Computed values

- Ni2CoW (I4/mmm, No. 139), (100) face, 7.0 Å thick film: vdW-DF2 DOS within ~0.2 eV of EF 1.126 states/eV per atom
- ZnAgMn (P4/nmm, No. 129), (110) face, 5.9 Å thick film: r²SCAN+rVV10 electron work function 4.61 eV
- W3NbSSe7 (Pm, No. 6), neutral Vac(W) center (site 3 of 3), 24 atoms per supercell, pure elements as reference: mBEEF (remark: doubtful: it includes the strain energy of another functional's geometry) E_form 4.47 eV
- MoWNbTa (P4mm, No. 99): HSE06 DOS within ~0.2 eV of EF 0.595 states/eV per atom, average vF 7.487 10⁵ m/s
- Ga2AgPtSr (P4/nmm, No. 129), (100) face, 4.4 Å thick film: HSE06 DOS within ~0.2 eV of EF 0.445 states/eV per atom
- Ca2Ti3O8 (C2/m), (110) surface, 10.4 Å film: HSE06 average distance from each atom to its closest neighbor 1.918 Å, film thickness (nucleus to nucleus) 9.211 Å, shortest interatomic distance d_min 1.704 Å
- Co16MoFe (C2/m, No. 12): BEEF-vdW (remark: doubtful) DOS within ~0.4 eV of EF 1.188 states/eV per atom, degree of spin polarisation around EF -53.75 %, largest atomic spin magnetic moment 2.609 μ_B
- Al2CuNi2 (R3m, No. 160), (11-20) face, 9.3 Å thick film: PBEsol computed VBM–CBM gap 0.00 eV
- NiSrGe2 (Cmcm, No. 63), (001) face, 4.2 Å thick film: N12 DOS within ~0.2 eV of EF 0.762 states/eV per atom
- Sn3IrCa (I4mm, No. 107), neutral Ir(Ca) center, 25 atoms per supercell, pure elements as reference: r²SCAN+SOC (remark: doubtful: it includes the strain energy of another functional's geometry) E_form 3.22 eV
- HfZrTi2O8 (P2): LDA+U (remark: doubtful: it includes the strain energy of another functional's geometry) excess enthalpy over a mechanical mixture of P2/c ZrTiO4 and P2/c HfTiO4 -10.51 meV/atom
- Ti (titanium) (R-3m, No. 166), (11-20) face, 7.2 Å thick film: HSE12s DOS within ~0.2 eV of EF 0.573 states/eV per atom
- MgCdZn2Se4 (Cm), Sb substituting for Se (next to 1 Cd, 1 Mg and 2 Zn), 1 in 16: PBEsol (remark: doubtful: it relaxed to a cell whose proportions differ from the given one's by over 8%) M_tot per cell 1 μ_B, largest atomic spin magnetic moment 0.235 μ_B
- Mo2GaC MAX phase (P63/mmc), Si substituting for Ga, 1 in 8: HSE06 DOS within ~0.4 eV of EF 0.427 states/eV per atom
- Li2Cs3Br5 (Imm2, No. 44), neutral Vac(Br) center (3-fold site), 30 atoms per supercell, pure elements as reference: r²SCAN+D4 E_form 4.63 eV
- stannite-type HgCu2GeTe4, (100) face, 12.3 Å thick film: HSEsol+SOC computed smallest direct gap 0.645 eV